Calculated properties

According to r²SCAN+rVV10, the (11-1) surface plane of AgInTeS [Cc, monoclinic] (outermost layer Ag, subsurface S, from the bulk band edges) has an E_vac − E_CBM of 5.01 eV.

According to HSE, the (101) surface plane of Ca2Bi [I4/mmm, tetragonal] (outermost layer Ca, subsurface Bi, from the bulk band edges) has an E_vac − E_CBM of 2.21 eV.

According to r²SCAN, the (100) surface plane of LiIO3 [Pna21, orthorhombic] (outermost layer Li, subsurface O, from the bulk band edges) has an E_vac − E_CBM of 2.50 eV.

At the r²SCAN level, the (110) surface plane of pyrite-type PtN2 (outermost layer N, subsurface Pt (out of Pt2N2) and N, from the bulk band edges) shows an E_vac − E_CBM of 3.66 eV.

At the HSE level, the (001) surface plane of IrGa3 [P42/mnm, tetragonal] (outermost layer half a plane of Ga, subsurface IrGa, from the bulk band edges) shows an E_vac − E_CBM of 3.77 eV.

At the HSE level, the (010) surface plane of La2AgF8 [C2/m, monoclinic] (outermost layer F, subsurface La, from the bulk band edges) shows an E_vac − E_CBM of 5.23 eV.

According to r²SCAN, the (100) surface plane of cubic antiperovskite Ca3GeO (outermost layer half a plane of Ca2O, subsurface CaGe, from the bulk band edges) (remark: The ionisation energy lies outside the usual range, so it may be wrong) has an E_vac − E_CBM of 1.33 eV.

According to HSE, the (001) surface plane of BaLaAgSe3 [Cmcm, orthorhombic] (outermost layer half a plane of BaAgSe, subsurface Se, from the bulk band edges) has an E_vac − E_CBM of 2.95 eV.

At the r²SCAN+rVV10 level, the (001) surface plane of Mg3CdTe4 [P-4m2, tetragonal] (outermost layer half a plane of Cd, subsurface Te, from the bulk band edges) shows an E_vac − E_CBM of 3.36 eV.

At the HSE level, the (110) surface plane of Ge2MoO6 [C2/c, monoclinic] (outermost layer Ge, subsurface 3 O, from the bulk band edges) shows an E_vac − E_CBM of 4.89 eV.

According to r²SCAN+rVV10, the (10-1) surface of Bi3AsSe3 [P21/m] (ending in Se over Se and Bi, from the bulk band edges) has an E_vac − E_CBM of 4.86 eV.

At the r²SCAN level, the (110) surface plane of Sr2MgRhO6 [I4/m, tetragonal] (outermost layer O, subsurface MgRhO2, from the bulk band edges) shows an E_vac − E_CBM of 5.78 eV.

According to r²SCAN+rVV10, the (111) surface plane of spinel Y2CdS4 (outermost layer half a plane of Y, subsurface Cd, from the bulk band edges) has an E_vac − E_CBM of 3.44 eV.

According to HSE, the (001) surface of CaBiO3 [P21/c] (ending in O over O and 2 Bi, from the bulk band edges) has an E_vac − E_CBM of 3.57 eV.

According to HSE, the (100) surface plane of FeSnF4 [P-1, triclinic] (outermost layer half a plane of Fe, subsurface F, from the bulk band edges) has an E_vac − E_CBM of 2.32 eV.

At the r²SCAN level, the (100) surface of CuAlTeO6 [P42nm] (ending in 3 O over CuAlTe, pattern: 2 of 2 that end so, from the bulk band edges) shows an E_vac − E_CBM of 7.22 eV.